crystal & symmetry & case & theory & formation enthalpy [eV] \\
\hline
CoAl$_{2}$O$_{4}$ (cobalt aluminate) & P4$_{1}$22 & neutral O-site vacancy, O-rich regime & r2SCAN+U+rVV10 & 6.32 \\
Ga$_{2}$Sr$_{3}$As$_{2}$S$_{2}$ & R$\bar{3}$m & neutral S-site vacancy, S-rich regime & DFT-r2SCAN & 5.29 \\
TlAu$_{2}$TbAs$_{2}$ & P6$_{3}$/mmc & neutral Tb-site vacancy, Tb-rich regime & DFT-r2SCAN & 4.20 \\
ordered Na$_{2}$CuSb$_{0.5}$P$_{0.5}$ & Amm2 & neutral Cu-site vacancy, Cu-rich regime & DFT-r2SCAN & 1.09 \\
Al$_{3}$ZnMg$_{8}$Ag$_{4}$Te$_{16}$ & P1 & neutral Mg-site vacancy, Mg-rich regime & DFT-r2SCAN & 2.60 \\
calcite LuBO3 & R-3c & neutral O vacancy, O-rich & DFT-r2SCAN & 6.86 \\
KSrCaYTe4 & R3m & neutral Te vacancy, Te-rich & r2SCAN+rVV10 & 1.39 \\
Hg$_{2}$Ba$_{13}$Te$_{13}$ & I4/mmm & neutral Te-site vacancy, Te-rich regime & r2SCAN+rVV10 & 3.59 \\